Within r2SCAN+SOC, free carriers (electrons) in spinel Al2CdS4 is found to have a highest power factor over relaxation time (with a coefficient of at least 100 microvolt per K, 300 K) of 8.8 ×10¹⁰ W/(m K² s).

Within HSE06+SOC, free carriers (electrons) in tetragonal VZnAgO4 in I-4 is found to have a highest power factor over relaxation time (300 K) of 5.5 ×10¹⁰ W/(m K² s), a highest power factor over relaxation time (600 K) of 18 ×10¹⁰ W/(m K² s) and a highest power factor over relaxation time (900 K) of 29 ×10¹⁰ W/(m K² s).